DFT results

| Formula | Space group | Method | Electrons per atom (filled shells, O 2p) | Band centre from the valence band top (filled shells, O 2p) [eV] |
|---|---|---|---|---|
| Mn3Fe3(PO4)4 | No. 4 | r²SCAN+U | 5.1 | -4.38 |